Calculated properties

Crystal & Symmetry & Case & Theory & Result \\
\hline
MnI2 & Pnnm & - & r²SCAN+U+rVV10 & E(lowest non-FM order) − E(FM) -24 meV per magnetic atom \\
Tl2HgO2 & Pbam & - & rev-vdW-DF2 & average volume per atom 27.1 A^3/atom \\
lithium chromite & P3m1, No. 156 & - & r²SCAN+U & total magnetic moment per atom 0.00 μB/atom \\
TiMn₄Co₅ & P4/mmm, No. 123 & - & PBE & maximum local moment m_max 2.97 μ_B; saturation magnetization 1.67 T; spin polarization ratio at the Fermi energy (absolute value) 79 %; E(lowest non-FM order) − E(FM) 31 meV per magnetic atom \\
CaAu₂ & Imma, No. 74 & - & PBE & bulk modulus B 67 GPa \\
rubidium indium selenide & I4/mcm, No. 140 & - & DD-RSH-CAM with spin-orbit coupling & calculated energy by which the lowest direct gap exceeds the band gap with the DD-RSH-CAM functional 0.00 eV \\
Al₂B₂P₂O₁₁ & Cm, No. 8 & - & PBE & theoretical density 1.39 g/cm^3; energy relative to competing phases 42 meV atom⁻¹; cohesive energy Ec 6.08 eV atom⁻¹ \\
UPtAs & F-43m, No. 216 & - & r2SCAN & ΔEf -0.87 eV atom⁻¹ \\
BePdF6 & P1 & - & r2SCAN & total magnetic moment per atom 0.00 μB/atom \\
lanthanum orthovanadate & P4/nbm, No. 125 & without spin polarization & PBE & ΔEf -2.96 eV atom⁻¹ \\
GdPt₂Cd₅ & Immm, No. 71 & - & r2SCAN & ΔEf -0.47 eV atom⁻¹ \\
La3AcN2Te3 & Cm & - & r²SCANh & ΔEf -1.90 eV atom⁻¹ \\